Calculated properties

crystal & symmetry & case & theory & specific surface energy [J/m²] \\
\hline
MgYPt2 & P4/mmm & (110) surface, 9.8 Å film & PET-MAD-S 1.6 (machine-learned potential) & 1.06 \\